We ran HSE on a defect pair of P-site S and a Ga-site vacancy in 3C-GaP (charge -1, spin 1/2, about Cs symmetry, nucleus: P with 4 Ga at 2.36 to 2.38 Å, 3.95 Å from the atom with the most spin, mean of 2 alike) (remark: the isotropic part lacks core polarization) and found that its isotropic ³¹P hyperfine coupling a is 16.1 MHz and its axial ³¹P hyperfine coupling b (A∥ = a + 2b) is 9.09 MHz.